{"compound": "AsGa", "system": "O interstitial, charge 0, C1 symmetry, atom: the defect's O, with 1 As and 1 Ga as neighbours", "method": "DFT-r2SCAN", "largest wavenumber from the one-atom partial Hessian (rest of the lattice frozen) [cm^-1]": 805, "second-highest vibrational wavenumber from the single-atom partial Hessian (all other atoms frozen) [cm^-1]": 343, "lowest principal Einstein frequency of the atom with the rest of the lattice held fixed [cm^-1]": 88}
{"compound": "Si", "system": "complex of a native Si interstitial and a substitutional Au impurity, charge -1, C3v symmetry, atom: the defect's Si, with 1 Au and 9 Si as neighbours", "method": "RPBE at r²SCAN's lattice", "ωE (stiffest axis, all other atoms clamped, 64-site cell, 1 k-point) [cm^-1]": 364}
{"compound": "monoclinic HfO2", "space_group": "P21/c", "system": "substitutional F on the O site, charge +1, at a 3-fold site of O, C1 symmetry, atom: the defect's F, with 3 Hf and 2 O as neighbours", "method": "HSE06 at r²SCAN's lattice", "largest wavenumber from the one-atom partial Hessian (rest of the lattice frozen) [cm^-1]": 460}
{"compound": "quartz (O2Si)", "space_group": "P3221", "system": "complex of a native O interstitial and substitutional Zr on the Si site, charge 0, C1 symmetry, atom: the defect's O, with 1 O and 1 Zr as neighbours", "method": "PBEsol at r²SCAN's lattice", "largest wavenumber from the one-atom partial Hessian (rest of the lattice frozen) [cm^-1]": 609}
{"compound": "4H-CSi", "system": "complex of the N interstitial and the N interstitial, 4H polytype, charge 0, C1 symmetry, atom: the defect's N with the longer distance to its nearest C, with 2 C and 1 Si as neighbours", "method": "DFT-r2SCAN", "largest wavenumber from the one-atom partial Hessian (rest of the lattice frozen) [cm^-1]": 1102, "second-highest vibrational wavenumber from the single-atom partial Hessian (all other atoms frozen) [cm^-1]": 771, "lowest principal Einstein frequency of the atom with the rest of the lattice held fixed [cm^-1]": 349}
{"compound": "sinoite (N2OSi2)", "system": "complex of antisite O on the N sublattice and substitutional C on the N site, charge +1, C1 symmetry, atom: the defect's C, with 3 Si as neighbours", "method": "DFT-r2SCAN", "largest wavenumber from the one-atom partial Hessian (rest of the lattice frozen) [cm^-1]": 947, "second-highest vibrational wavenumber from the single-atom partial Hessian (all other atoms frozen) [cm^-1]": 875, "lowest principal Einstein frequency of the atom with the rest of the lattice held fixed [cm^-1]": 438}
{"compound": "GaN", "system": "substitutional P on the Ga site, charge +2, C3v symmetry, atom: the defect's P, with 4 N as neighbours", "method": "DFT-r2SCAN", "largest wavenumber from the one-atom partial Hessian (rest of the lattice frozen) [cm^-1]": 571, "second-highest vibrational wavenumber from the single-atom partial Hessian (all other atoms frozen) [cm^-1]": 568, "lowest principal Einstein frequency of the atom with the rest of the lattice held fixed [cm^-1]": 560}
{"compound": "rutile O2Ti", "space_group": "P42/mnm", "system": "complex of the H interstitial and the H interstitial, charge +2, C1 symmetry, atom: one of the defect's two H, with 1 O as neighbours", "method": "DFT-r2SCAN", "remark": "the perfect host has unstable modes in r2SCAN", "largest wavenumber from the one-atom partial Hessian (rest of the lattice frozen) [cm^-1]": 3390, "second-highest vibrational wavenumber from the single-atom partial Hessian (all other atoms frozen) [cm^-1]": 1047, "lowest principal Einstein frequency of the atom with the rest of the lattice held fixed [cm^-1]": 750}
{"compound": "GaInO4Zn", "space_group": "P2/m", "system": "complex of a vacant In site and substitutional N on the O site, Ga and Zn ordered in rows, charge +2, C1 symmetry, atom: the defect's N, with 2 O as neighbours", "method": "DFT-r2SCAN", "largest wavenumber from the one-atom partial Hessian (rest of the lattice frozen) [cm^-1]": 999, "second-highest vibrational wavenumber from the single-atom partial Hessian (all other atoms frozen) [cm^-1]": 949, "lowest principal Einstein frequency of the atom with the rest of the lattice held fixed [cm^-1]": 284}
{"compound": "hafnon (HfO4Si)", "system": "complex of substitutional P on the Si site and substitutional N on the O site, charge -2, Cs symmetry, atom: the defect's N, with 1 P, 2 Hf and 2 O as neighbours", "method": "DFT-r2SCAN", "largest wavenumber from the one-atom partial Hessian (rest of the lattice frozen) [cm^-1]": 1013, "second-highest vibrational wavenumber from the single-atom partial Hessian (all other atoms frozen) [cm^-1]": 667, "lowest principal Einstein frequency of the atom with the rest of the lattice held fixed [cm^-1]": 331}
{"compound": "Ge", "system": "complex of a substitutional S impurity and a substitutional N impurity, at the measured lattice, charge +1, C3v symmetry, atom: the defect's S, with 3 Ge as neighbours", "method": "DFT-r2SCAN", "largest wavenumber from the one-atom partial Hessian (rest of the lattice frozen) [cm^-1]": 253, "second-highest vibrational wavenumber from the single-atom partial Hessian (all other atoms frozen) [cm^-1]": 253, "lowest principal Einstein frequency of the atom with the rest of the lattice held fixed [cm^-1]": 197}
{"compound": "β-N4Si3", "system": "complex of substitutional P on the Si site and substitutional C on the Si site, charge -3, C1 symmetry, atom: the defect's P, with 3 N and 1 C as neighbours", "method": "DFT-r2SCAN", "remark": "the defect has a further local mode, which wasn't calculated; further local modes may be missing", "largest wavenumber from the one-atom partial Hessian (rest of the lattice frozen) [cm^-1]": 778, "second-highest vibrational wavenumber from the single-atom partial Hessian (all other atoms frozen) [cm^-1]": 600, "lowest principal Einstein frequency of the atom with the rest of the lattice held fixed [cm^-1]": 503}
{"compound": "monoclinic O2Zr", "system": "complex of the H interstitial and substitutional La on the Zr site, charge 0, C1 symmetry, atom: the defect's H, with 1 O and 2 Zr as neighbours", "method": "DFT-r2SCAN", "remark": "the structure may be metastable in r2SCAN", "largest wavenumber from the one-atom partial Hessian (rest of the lattice frozen) [cm^-1]": 3294, "second-highest vibrational wavenumber from the single-atom partial Hessian (all other atoms frozen) [cm^-1]": 1081, "lowest principal Einstein frequency of the atom with the rest of the lattice held fixed [cm^-1]": 586}
{"compound": "AlN", "system": "complex of substitutional O on the N site and substitutional Ge on the Al site, charge -2, Cs symmetry, atom: the defect's O, with 3 Al as neighbours", "method": "RPBE at r²SCAN's lattice", "ωE (stiffest axis, all other atoms clamped, 72-site cell, 1 k-point) [cm^-1]": 612}
{"compound": "bixbyite In2O3", "system": "substitutional F on the O site, charge +1, C1 symmetry, atom: the defect's F, with 4 In and 2 O as neighbours", "method": "HSE06 at r²SCAN's lattice", "largest wavenumber from the one-atom partial Hessian (rest of the lattice frozen) [cm^-1]": 356}
{"compound": "GaP", "system": "complex of the H interstitial and substitutional Cd on the Ga site, charge 0, C3v symmetry, atom: the defect's H, with 1 P and 1 Cd as neighbours", "method": "DFT-r2SCAN", "largest wavenumber from the one-atom partial Hessian (rest of the lattice frozen) [cm^-1]": 2505, "second-highest vibrational wavenumber from the single-atom partial Hessian (all other atoms frozen) [cm^-1]": 369, "lowest principal Einstein frequency of the atom with the rest of the lattice held fixed [cm^-1]": 367}
{"compound": "β-Ga2O3", "system": "complex of substitutional Zn on the Ga site and substitutional Be on the Ga site, charge -1, at a 4-fold site of Ga and a 6-fold site of Ga, C1 symmetry, atom: the defect's Be, with 4 O as neighbours", "method": "HSE06 at r²SCAN's lattice", "largest wavenumber from the one-atom partial Hessian (rest of the lattice frozen) [cm^-1]": 718}
{"compound": "OZn", "system": "substitutional F on the O site, charge +1, C3v symmetry, atom: the defect's F, with 4 Zn as neighbours", "method": "RPBE at r²SCAN's lattice", "largest wavenumber from the one-atom partial Hessian (rest of the lattice frozen) [cm^-1]": 262}
{"compound": "wurtzite BeO", "space_group": "P63mc", "system": "B on Be's site next to Li on Be's site, charge 0, Cs symmetry, atom: the defect's Li, with 4 O as neighbours", "method": "DFT-r2SCAN", "largest wavenumber from the one-atom partial Hessian (rest of the lattice frozen) [cm^-1]": 651, "second-highest vibrational wavenumber from the single-atom partial Hessian (all other atoms frozen) [cm^-1]": 622, "lowest principal Einstein frequency of the atom with the rest of the lattice held fixed [cm^-1]": 601}
{"compound": "SeZn", "system": "complex of the H interstitial and a vacant Se site, charge +1, C2v symmetry, atom: the defect's H, with 2 Zn as neighbours", "method": "DFT-r2SCAN", "largest wavenumber from the one-atom partial Hessian (rest of the lattice frozen) [cm^-1]": 1148, "second-highest vibrational wavenumber from the single-atom partial Hessian (all other atoms frozen) [cm^-1]": 766, "lowest principal Einstein frequency of the atom with the rest of the lattice held fixed [cm^-1]": 618}